We ran DFT-r2SCAN on SnGeSi (P3m1) and found that its formation enthalpy is 0.1 eV atom⁻¹.
When ordered BaZr0.5Hf0.5O3 (P4/mmm) is calculated with DFT-PBEsol, the formation enthalpy is -3.5 eV atom⁻¹.
We ran r²SCAN+rVV10 on PbZnSe2 (P-6m2) and found that its formation enthalpy is -0.5 eV atom⁻¹.
When sodium nitrite (Imm2) is calculated with WC (remark: doubtful: it includes the strain energy of another functional's geometry), the formation enthalpy is -0.9 eV atom⁻¹. Experimentally, it has a formation enthalpy of -358.65 kJ/mol (298 K).
When Mo3NbSi3Ge (Pm) is calculated with DFT-PBE (remark: doubtful: it includes the strain energy of another functional's geometry), the formation enthalpy is -0.2 eV atom⁻¹.
When Bi2Cs (Fd-3m) is calculated with PET-OMAD-S (machine-learned potential), the formation enthalpy is -0.4 eV atom⁻¹.
When TiSiTaC3 (C222) is calculated with PW91 (remark: doubtful: it includes the strain energy of another functional's geometry), the formation enthalpy is 0.0 eV atom⁻¹.
We ran DFT (LDA) on Sn2SiGe3 (P3m1) and found that its formation enthalpy is 0.1 eV atom⁻¹.
When ordered In0.25Ga0.75 (P63/mmc) is calculated with SCAN (remark: doubtful: it includes the strain energy of another functional's geometry), the formation enthalpy is 0.2 eV atom⁻¹.
We ran RPBE on AlW3C2 (P63/mmc) (remark: doubtful: it includes the strain energy of another functional's geometry) and found that its formation enthalpy is 0.1 eV atom⁻¹.
When Hf4N3 (I4/mmm) is calculated with DFT-PBE (remark: doubtful: it includes the strain energy of another functional's geometry), the formation enthalpy is -1.6 eV atom⁻¹.
When Bi2Cd3 (Pn-3m) is calculated with PET-OMAD-S (machine-learned potential), the formation enthalpy is 0.2 eV atom⁻¹.
When TiGe2O6 (C222) is calculated with DFT-PBE, the formation enthalpy is -2.1 eV atom⁻¹.
We ran DFT (LDA) on ordered TlGaSe1.5Te0.5 (P3m1) and found that its formation enthalpy is -0.3 eV atom⁻¹.
When WTi2C2Si (P63mc) is calculated with LAK (remark: doubtful: it includes the strain energy of another functional's geometry), the formation enthalpy is -0.6 eV atom⁻¹.
We ran PW91 on Mg6ZnS7 (R-3m) and found that its formation enthalpy is -1.5 eV atom⁻¹.
When PbMgO2 (P4/nmm) is calculated with vdW-DF-cx, the formation enthalpy is -1.8 eV atom⁻¹.
We ran DFT-r2SCAN on Sc4AlInN6 (Pm) and found that its formation enthalpy is -1.6 eV atom⁻¹.
When Mo2AlAgO8 (P2) is calculated with PW91 (remark: doubtful: it includes the strain energy of another functional's geometry), the formation enthalpy is -1.9 eV atom⁻¹.
We ran RPBE on ordered Sc0.5Ga0.5N (R-3m) (remark: doubtful: it includes the strain energy of another functional's geometry) and found that its formation enthalpy is -0.8 eV atom⁻¹.
When Co3PtSi4 (R3) is calculated with DFT-r2SCAN (remark: doubtful: it includes the strain energy of another functional's geometry), the formation enthalpy is -0.4 eV atom⁻¹.
When NiCd4 (I4/mmm) is calculated with PET-OMat-S (machine-learned potential), the formation enthalpy is 0.1 eV atom⁻¹.
We ran AM05 on Cd2SrAs2 (P-3m1) and found that its formation enthalpy is -0.6 eV atom⁻¹.
We ran DFT-r2SCAN on ScLiK2Cl6 (Fm-3m) and found that its formation enthalpy is -2.3 eV atom⁻¹.